{"compound": "AgAuNiSr", "space_group": "R3m, #160", "method": "MACE-MPA-0 (machine-learned potential)", "min. optical phonon freq. at Γ (imag. as negative) [1/cm]": 59.34}
{"compound": "strontium disilicide", "space_group": "P63/mmc, #194", "method": "PBEsol", "C33 [GPa]": 56.11, "C44 [GPa]": 47.21, "direction-averaged Drude plasma frequency [eV]": 4.722, "basal-plane Drude plasma energy ħω_p [eV]": 5.192, "unscreened plasma frequency along c [eV]": 3.603, "ρ × λ (directional average) [10⁻¹⁶ Ω m²]": 16.48}